{"formula": "wolframite nickel tungstate(001) surface", "case": "7.4 Å slab", "xc": "r²SCAN", "ionization potential [eV]": 6.86}
{"formula": "monoclinic MoW2Si6(100) surface", "sg": "C2/m, no. 12", "case": "7.8 Å slab", "xc": "r²SCAN+SOC", "density of states within about 0.2 eV of the Fermi level [states/eV per atom]": 0.481}
{"formula": "delafossite CuLaO2(11-20) surface", "sg": "R-3m, no. 166", "case": "7.6 Å slab", "xc": "GGA-PBEsol", "ionization potential [eV]": 3.67}
{"formula": "tetragonal Os2LaSi2", "sg": "I4/mmm, no. 139", "xc": "r²SCAN", "density of states within about 0.2 eV of the Fermi level [states/eV per atom]": 0.447}
{"formula": "monoclinic Ge2Si7C", "sg": "Cm, no. 8", "case": "neutral germanium-on-silicon antisite defect (site 5 of 7), vs. pure elements, 30 atoms/cell", "xc": "PET-OMat-S (machine-learned potential)", "defect formation energy [eV]": 0.16}
{"formula": "Li6GeMoO8", "sg": "P2", "case": "neutral Mo-on-Li antisite (site 5 of 6), 32-atom cell", "xc": "GGA-PBE", "calculated widest gap near the Fermi level [eV]": 0.688, "calculated gap between filled and empty levels [eV]": 0.256}
{"formula": "tetragonal SnO2 (tin dioxide)", "sg": "P42/nmc, no. 137", "case": "(100) slab, 14.4 Å slab", "xc": "SevenNet-0 (machine-learned potential)", "surface energy [J/m²]": 0.75}
{"formula": "trigonal CdPb2S2Se", "sg": "P3m1, no. 156", "case": "neutral sulfur vacancy (next to 3 Cd and 3 Pb), 24-atom simulation cell", "xc": "r²SCAN", "calculated widest gap near the Fermi level [eV]": 0.691, "calculated gap between filled and empty levels [eV]": 0.373}
{"formula": "orthorhombic RbCsB2C14", "sg": "Imm2, no. 44", "xc": "PW91", "remark": "doubtful: it includes the strain energy of another functional's geometry", "energy of mixing from CsBC7 and RbBC7 in the Amm2 structure [meV/atom]": 0.723}
{"formula": "D022 tantalum trialuminide(100) surface", "sg": "I4/mmm, no. 139", "case": "9.7 Å slab", "xc": "GGA-PBEsol", "remark": "doubtful: it includes the strain energy of another functional's geometry", "surface energy [J/m²]": 2.16}
{"formula": "SrRuO3", "sg": "Pnma", "case": "(100) surface, 5.5 Å film", "xc": "GGA-PBE", "remark": "doubtful: it includes the strain energy of another functional's geometry", "surface energy [J/m²]": 0.93}
{"formula": "orthorhombic NbHfN2(001) surface", "sg": "Pmmn, no. 59", "case": "10.5 Å slab", "xc": "PET-OMAD-S (machine-learned potential)", "surface energy [J/m²]": 2.01}
{"formula": "WMoS4", "case": "Bi substituting for Mo in a sheet, 25% Bi", "xc": "GGA-PBE", "work function [eV]": 5.52}
{"formula": "triclinic Bi2Sb2SeTe5", "sg": "P1, no. 1", "case": "neutral tellurium-on-antimony antisite defect (next to 1 Se and 5 Te), 30-atom simulation cell", "xc": "r²SCAN+D3(BJ)", "calculated widest gap near the Fermi level [eV]": 0.226, "calculated gap between filled and empty levels [eV]": 0.000}
{"formula": "monoclinic GaAl5Sb6(010) surface", "sg": "Cm, no. 8", "case": "13.2 Å slab", "xc": "r²SCAN", "electron affinity [eV]": 4.05}
{"formula": "TaMoSe4", "sg": "P-6m2", "case": "Bi substituting for Mo, 1 in 4", "xc": "r²SCAN+rVV10", "remark": "doubtful", "density of states within about 0.4 eV of the Fermi level [states/eV per atom]": 0.538}
{"formula": "trigonal ordered Ga0.5Al0.5N(11-20) surface", "sg": "P3m1, no. 156", "case": "7.9 Å slab", "xc": "HSE06@PBE", "electron affinity [eV]": 3.30}
{"formula": "orthorhombic ordered Hf0.5Zr0.5O2(100) surface", "sg": "Cmmm, no. 65", "case": "13.8 Å slab", "xc": "MACE-MPA-0 (machine-learned potential)", "surface energy [J/m²]": 0.80}
{"formula": "In3GaAl2P2As4", "sg": "P1", "xc": "GGA-PBEsol", "density [g/cm³]": 4.712, "mean distance to the nearest neighbour [Å]": 2.449, "lattice constant a [Å]": 7.094, "lattice constant b [Å]": 7.095, "lattice constant c [Å]": 7.107, "mean distance from In to its 4 nearest neighbours [Å]": 2.595}
{"formula": "fcc palladium", "xc": "GGA-PBEsol", "density of states within about 0.2 eV of the Fermi level [states/eV per atom]": 2.127, "mean Fermi velocity [10⁵ m/s]": 2.997}
{"formula": "orthorhombic ordered PdGe0.5Si0.5(100) surface", "sg": "Pmn21, no. 31", "case": "8.7 Å slab", "xc": "GGA-PBE", "work function [eV]": 4.57}
{"formula": "Al6P4SbAs", "sg": "Cm", "case": "(010) surface, 6.0 Å film", "xc": "GGA-PBEsol", "surface energy [J/m²]": 1.01}
{"formula": "InGaSe2", "sg": "P-3m1", "xc": "MACE-MPA-0+D3(BJ) (machine-learned potential)", "volume [Å³ per atom]": 27.6}
{"formula": "monoclinic Ga4In2P3As3", "sg": "Cm, no. 8", "xc": "GFN1-xTB (tight binding)", "longitudinal speed of sound in a polycrystal [km/s]": 4.739, "transverse speed of sound in a polycrystal [km/s]": 2.539, "elastic Debye temperature [K]": 293.6}